DFT results

Within DFT-LDA, PtNi2 in Cmmm, #65 is found to have a calculated density of 14.71 g/cc, an average nearest-neighbour interatomic distance of 2.508 angstrom, an a of 3.630 angstrom, a unit-cell edge length b of 10.91 angstrom and a unit-cell edge length c of 3.560 angstrom.

C11b WSi2 (ε_[001] = -2%, uniaxial) was studied in PET-OMat-S (machine-learned potential), where its E_strained − E_unstrained equals 8.011 meV atom⁻¹ and its axial stress under uniaxial loading (tensile positive) equals -9.489 GPa.

Within rSCAN, PbSiGe2 in P3m1, #156 is found to have a theoretical VBM–CBM gap of 0.00 eV.

HfTi3O8 in C2/m (+1.6% uniaxial strain along [001]) was studied in GFN1-xTB (tight binding) (remark: doubtful), where its electron effective mass m* equals 1.31 mₑ.

Within DFT (PBE), α-Ta2C in P-3m1 (at 5 GPa) is found to have a ρ × λ parallel to the c axis of 19.72 10⁻¹⁶ Ω m².

LiCdH2 in P4/mmm (at 5 GPa) was studied in vdW-DF-cx, where its V/N equals 10.6 A^3/atom.

Cs2CrS2 in Ibam, #72 was studied in DFT (PBE), where its V/N equals 33.6 A^3/atom.

Within DFT-LDA, La3Si2 in P4/mbm, #127 (at 2 gigapascals) is found to have a V/N of 25.4 A^3/atom.